With SevenNet-l3i5 (machine-learned potential), we obtain for Sn4GeSiC2 (space group Pm) (uniaxial strain ∥ [100]: +4.5%) an energy relative to the unstrained cell of 7.678 meV/atom and a uniaxial stress, positive in tension of 2.296 GPa.
With MACE-MPA-0 (machine-learned potential), we obtain for CoNiSi4 (space group Pmmn) ((100) in-plane biaxial strain of -3%) an energy relative to the unstrained cell of 25.61 meV/atom and a mean in-plane stress, positive in tension of -10.90 GPa.
Calculations on MgLa2CrO6 (space group R-3) ((0001) in-plane biaxial strain of -0.8%) with MACE-MPA-0 (machine-learned potential) yield an energy relative to the unstrained cell of 1.578 meV/atom and a mean in-plane stress, positive in tension of -2.616 GPa.
With HSE06, we obtain for kyanite (Al2SiO5) ([010] axis strained by +3%, remaining dimensions unchanged) (remark: doubtful: two programs disagree under PBEsol) an energy relative to the unstrained cell of 8.870 meV/atom.